{"formula": "tetragonal Ni₂ZrSi₂", "sg": "I4/mmm", "xc": "r²SCAN+rVV10", "DOS near EF (about ±0.4 eV) [states/eV per atom]": 0.567}
{"formula": "monoclinic Sn₄CuAu₂", "sg": "C2/m", "case": "(001) surface plane, t_film = 5.9 Å", "xc": "hybrid DFT (HSE06)", "remark": "doubtful", "work function φ [eV]": 4.2}